Calculated properties

| crystal | space group | case | functional | remark | ΔE_f [eV/atom] |
|---|---|---|---|---|---|
| Mg2Ga2S2Se3 | P-3m1 | - | TM | doubtful: it includes the strain energy of another functional's geometry | -1.01 |
| NbMo2Se4Te2 | Cm | sheet, 1 layer | rVV10 | - | -0.39 |